We ran DD-PBE0 on HSE06 geometries on a F_O-Mg_Hf pair in o-hafnium oxide [Pca2₁] (charge 0, spin 1/2, on the O site with 3 Hf at a mean 2.10 Å, about C1 symmetry, nucleus: Hf with 7 O at 2.02 to 2.27 Å, 2.27 Å from the atom with the most spin) (remark: this charge is never the stable one; the electron may be partly the host's own; the isotropic part lacks core polarization) and found that its isotropic hyperfine coupling constant of ¹⁷⁷Hf is -14.2 MHz and its ¹⁷⁷Hf anisotropic hyperfine parameter b (A∥ = a + 2b) is -0.53 MHz.

We ran PBEsol (partly with r2SCAN force constants) + T-matrix and Boltzmann transport on the point defect As_O in monoclinic zirconia (3-fold O site, q = +5, relaxed to an off-site As_i–V_O-like geometry, no phonon–carrier scattering, defect density 1e20 cm⁻³) (remark: the same calculation in r2SCAN missed its lab check on dopants that give free carriers; the defect's scattering is probably a little low; the host's anharmonic force constants fit less well than usual) and found that its average defect scattering rate of 1.5 THz phonons from the force-constant difference alone is 20 ns⁻¹, its average defect scattering rate of 2 THz phonons from the force-constant difference alone is 120 ns⁻¹, its average defect scattering rate of 3 THz phonons from the force-constant difference alone is 220 ns⁻¹, its average defect scattering rate of 4 THz phonons from the force-constant difference alone is 260 ns⁻¹, its average defect scattering rate of 6 THz phonons from the force-constant difference alone is 310 ns⁻¹ and its average defect scattering rate of 8 THz phonons from the force-constant difference alone is 310 ns⁻¹.